Calculated properties

Formula; Symmetry; Functional; Remark; E_f [eV atom⁻¹]
monoclinic Na2BiSbSe4; P2/m; PBEsol+D3(BJ); doubtful: it includes the strain energy of another functional's geometry; -0.67
tetragonal Ti3Pt2Ga; P4/mmm; optB88-vdW; -; -0.78